Simulation summary

| crystal | case | theory | remark | shortest bond from adsorbate F to surface Y [angstrom] | largest adsorption-induced change in Xe-F bond length [angstrom] |
|---|---|---|---|---|---|
| XeF₂ adsorbed on bare bixbyite-structured Y₂O₃(111) | coverage 0.52 per nm², intact | r2SCAN+rVV10 | at best metastable, as a reacted form is lower in r2SCAN+rVV10 | 2.53 | 0.029 |